Calculated properties

When a neutral fluorine interstitial defect in NbCaSi2O7 in C2 (33-atom cell, from the pure elements) is calculated with DFT (r2SCAN), the formation energy is -3.81 eV.
We ran DFT (PBEsol) on a (001)-oriented surface of VTiO4 in C2/m (18.5 Å film) and found that its largest spin moment on one atom is 0.819 μB.
We ran DFT (r2SCAN) on the (001) surface of Mg5ZnGa6 in Immm (6.3 Å film) and found that its surface energy is 0.74 J/m².
When a (001)-oriented surface of In2IrO6 in Pnnm (13.1 Å film) is calculated with r²SCAN+D3(BJ), the density of states within about 0.2 eV of the Fermi level is 0.514 states/eV per atom.
When the (010) surface of Ga3NAsSb in Cm (7.6 Å film) is calculated with DFT (r2SCAN), the surface energy is 0.41 J/m².
When the (101) surface of Co4PdAl5 in P4/mmm (5.5 Å film) is calculated with DFT (r2SCAN), the mean distance to the nearest neighbour is 2.451 Å, the distance between the film's outermost nuclei is 5.330 Å and the shortest distance between two atoms is 2.395 Å.
When a (010)-oriented surface of AgYCaS3 in P2_1/m (7.8 Å film) is calculated with HSEsol, the theoretical smallest direct gap is 2.888 eV.
We ran DFT (r2SCAN) on Cr13Mo3 in Amm2 and found that its density of states within about 0.4 eV of the Fermi level is 0.724 states/eV per atom.